Calculated properties

Q: What does AM05 give for Ta2HfC3 (space group I4/mmm, no. 139) (remark: doubtful: it includes the strain energy of another functional's geometry)?
A: The heat of formation is -0.8 eV/atom.

Q: What does LDA give for ScBi2SbTe6 (space group R3m)?
A: The heat of formation is -0.4 eV/atom.

Task: estimate the PBE result for Y4As2Te3 (space group P-6m2).
Answer: heat of formation -1.1 eV/atom

Q: What does r2SCAN give for ZrWHfC3 (space group P3m1, no. 156) (remark: doubtful: it includes the strain energy of another functional's geometry)?
A: The heat of formation is -0.7 eV/atom.

Task: estimate the rev-vdW-DF2 result for Pb3SSe2 (space group Immm).
Answer: heat of formation -0.6 eV/atom

Task: estimate the PBE result for rocksalt SrS.
Answer: heat of formation -2.2 eV/atom
In experiments on it, the formation enthalpy is -473 kJ/mol, or -2.45 eV/atom (298 K).

Task: estimate the PBE result for LuNbO4 (space group P21, no. 4) (remark: doubtful: it includes the strain energy of another functional's geometry).
Answer: heat of formation -3.2 eV/atom

Task: estimate the r2SCAN result for CeFeCoP2 (space group I-4m2, no. 119) (remark: doubtful: it includes the strain energy of another functional's geometry).
Answer: heat of formation -0.9 eV/atom

Q: What does rSCAN give for Pt5NiSi3 (space group Amm2, no. 38) (remark: doubtful: it includes the strain energy of another functional's geometry)?
A: The heat of formation is -0.6 eV/atom.

Q: What does PBEsol give for In6AsSb5 (space group Pm, no. 6)?
A: The heat of formation is -0.1 eV/atom.

Task: estimate the PET-OMAD-S+D3(BJ) (machine-learned potential) result for SnPtS4 (space group P-3m1) (remark: doubtful: it relaxed to a cell whose proportions differ from the given one's by over 8%).
Answer: heat of formation -0.6 eV/atom

Q: What does MACE-MPA-0 (machine-learned potential) give for Y2STe2 (space group P-6m2)?
A: The heat of formation is -1.5 eV/atom.

Q: What does r2SCAN give for ordered Hg0.5Zn0.5SnO2 (space group P4/nmm, no. 129) (remark: doubtful: it includes the strain energy of another functional's geometry)?
A: The heat of formation is -1.0 eV/atom.

Q: What does PBE give for Li3AuBr4 (space group I4/mmm, no. 139)?
A: The heat of formation is -1.2 eV/atom.

Task: estimate the r2SCAN result for BaFeO3 (space group Pm-3m) (spins ferromagnetic).
Answer: heat of formation -2.2 eV/atom

Q: What does PBE+D3(BJ) give for PrBiTe2Cl2 (space group P4mm, no. 99)?
A: The heat of formation is -1.3 eV/atom.

Q: What does PBE give for CsCl-type CoGa?
A: The heat of formation is -0.3 eV/atom.
Experiment gives it a formation enthalpy of -71 kJ/mol (B2).

Q: What does MACE-MPA-0 (machine-learned potential) give for ordered Ta0.5Nb0.5MnRu2 (space group R-3m, no. 166)?
A: The heat of formation is -0.3 eV/atom.

Q: What does PBEsol give for Fe2PtNi (space group Cmmm, no. 65)?
A: The heat of formation is -0.1 eV/atom.

Q: What does SevenNet-l3i5+D3(BJ) (machine-learned potential) give for ilmenite CdSnO3?
A: The heat of formation is -1.5 eV/atom.

Q: What does LAK give for Ca2AlSb (space group Amm2, no. 38)?
A: The heat of formation is -0.6 eV/atom.

Q: What does SevenNet-0 (machine-learned potential) give for Pb2ZrRuO6 (space group Pmm2, no. 25)?
A: The heat of formation is -1.7 eV/atom.

Task: estimate the SevenNet-0 (machine-learned potential) result for GaAlO3 (space group R-3, no. 148).
Answer: heat of formation -2.4 eV/atom

Task: estimate the PBEsol result for cervantite (SbO2).
Answer: heat of formation -1.4 eV/atom
In experiments on it, the formation enthalpy is -907.5 kJ/mol for Sb2O4 (cervantite, 298.15 K).